Computed values

When LaSi2 on SiGe(110) is calculated with r2SCAN with HSE06 band edges, the Schottky barrier to the conduction band is 0.90 eV and the Schottky barrier to the valence band is 0.14 eV.

We ran r2SCAN+rVV10 on BaCu<sub>4</sub>S<sub>3</sub> (011) grown on InS (010) and found that its work of separation (WoS) is 1.06 J/m², its shortest nearest-neighbor distance across the interface is 2.25 Å and its interface dipole barrier is -1.10 eV.

We ran r2SCAN with HSE06 band edges on YPb3 on ZnO(0001) (remark: this method failed its lab check) and found that its Schottky barrier to the conduction band is -0.93 eV and its Schottky barrier to the valence band is 3.43 eV.

When interstitial Li at the GaAs/Ge(001) interface (sheet concentration of 1.55×10¹⁴ atoms/cm²) is calculated with DFT-HSE06, the energy of an interstitial in bulk Ge relative to the main interface site is 0.11 eV, the ΔE (main interface site → interfacial interstitial site) is 0.00 eV and the E<sub>rel</sub> of an interstitial in the GaAs interior vs. the main interface site is 0.27 eV.

When crystalline HfYN2 on amorphous HfO2 with 2 O/nm² between them is calculated with DFT-r2SCAN (remark: a learned potential made the glass; this method failed its lab check), the effective workfunction Φ<sub>eff</sub> is 3.679 eV.

When an antimonene/In2Se3-tet van der Waals heterostructure is calculated with r2SCAN+rVV10 with HSE06 band edges, the conduction band step from In<sub>2</sub>Se<sub>3</sub>-tet to antimonene is 0.514 eV.

When I41/amd TiO2(112) on monolayer MoS2 is calculated with r2SCAN+rVV10 (remark: it rests on a soft mode; this method missed its lab check), the total (electronic + ionic) out-of-plane dielectric constant of the film is 46.4.

We ran DFT-r2SCAN on an InSi<sub>3</sub> gate electrode on Al<sub>2</sub>O<sub>3</sub> (remark: a learned potential made the glass) and found that its work function Φ of the detached electrode is 4.203 eV and its rigid work of separation is 1.209 J/m².

We ran r2SCAN with HSE06 band edges on MoSi2 on CdZnTe2(110) (remark: this method failed a lab check: a barrier's change between two contacts on one III–V crystal; this method failed a lab check: a barrier's change between two nitrides or other such compounds on Si or Ge) and found that its Schottky barrier to the conduction band is 0.81 eV and its Schottky barrier to the valence band is 0.67 eV.

We ran r2SCAN with HSE06 band edges on Ru<sub>2</sub>Si on top of Si (111), with Hf segregation (remark: this method failed its lab check) and found that its Schottky barrier to the conduction band is 0.50 eV and its Schottky barrier to the valence band is 0.62 eV.

When a largely disordered AlNi gate electrode on Al<sub>2</sub>O<sub>3</sub>, with 7 interfacial O atoms per nm² is calculated with DFT-r2SCAN (remark: a learned potential made the glass; this method failed its lab check), the effective workfunction Φ<sub>eff</sub> is 4.290 eV.

We ran DFT-r2SCAN on As in place of Si at the interface of CoSi2(110) on Si(110) (1.59×10¹⁴ per cm²) (remark: an idealized interface; this method failed its lab check) and found that its Schottky barrier height for electrons, φ<sub>Bn</sub> is 0.18 eV and its SBH for holes is 0.60 eV.

We ran r2SCAN with HSE06 band edges on LaPd<sub>3</sub> on top of Si (110) (remark: this method failed its lab check) and found that its Schottky barrier to the conduction band is 0.59 eV and its Schottky barrier to the valence band is 0.53 eV.

We ran DFT-r2SCAN on NiAl on CdZnTe2(110) and found that its interfacial energy is 1.32 J/m².

When LaCu<sub>2</sub> on top of ZnTe (001) is calculated with r2SCAN with HSE06 band edges (remark: this method failed its lab check), the Schottky barrier to the conduction band is 0.61 eV and the Schottky barrier to the valence band is 1.34 eV.

We ran r2SCAN+rVV10 with HSE06 band edges on the YF<sub>3</sub> (010)/hexagonal BN (0001) heterojunction and found that its valence band step from BN to YF<sub>3</sub> is -4.12 eV and its conduction band step from BN to YF<sub>3</sub> is 0.68 eV.

When LaRu<sub>2</sub> (110) grown on CuBS<sub>2</sub> (101) is calculated with r2SCAN+rVV10 (remark: this method failed a lab check: work of separation), the work of separation (WoS) is 2.47 J/m².

We ran r2SCAN+rVV10 on I-42d AgGaTe2(103) on I-42d AgInSe2(103), fit 3 and found that its interfacial separation energy per unit area is 1.12 J/m², its distance between the closest film and substrate atoms is 2.43 Å and its interface dipole potential step is -0.59 eV.

We ran r2SCAN+rVV10 with HSE06 band edges on hexagonal Co (0001) on top of SrF<sub>2</sub> (111) (remark: this method failed a lab check: a barrier's change between two metals on one substrate) and found that its Schottky barrier to the conduction band is 2.99 eV and its Schottky barrier to the valence band is 6.09 eV.

We ran r2SCAN+rVV10 on a CuZn (110) coating on LaScO<sub>3</sub> (001) (remark: this method failed a lab check: a work of adhesion's change between two substrates) and found that its interfacial cleavage energy is 1.14 J/m², its work of adhesion (capped at twice the metal surface energy) is 1.14 J/m² and its contact angle is 107 degrees.

When ZrSiO<sub>4</sub> (110) grown on MoN (11-20) is calculated with r2SCAN+rVV10 (remark: this method missed its lab check), the total (electronic + ionic) out-of-plane dielectric constant of the film is 12.4.

When Na(110) on N-ended TaN(0001) (tungsten carbide structure) is calculated with r2SCAN+rVV10, the interfacial cleavage energy is 2.25 J/m², the work of adhesion (capped at twice the metal surface energy) is 0.53 J/m², the contact angle is 0 degrees and the equilibrium interface separation d<sub>eq</sub> is 1.65 Å.

We ran r2SCAN+rVV10 on ZrTe<sub>3</sub> (001) grown on Ta<sub>5</sub>B<sub>6</sub> (010) and found that its shortest nearest-neighbor distance across the interface is 2.26 Å.

When TiSi (110) grown on trigonal GeO<sub>2</sub> (10-11) is calculated with r2SCAN+rVV10, the shortest nearest-neighbor distance across the interface is 1.78 Å and the interface dipole barrier is -0.38 eV.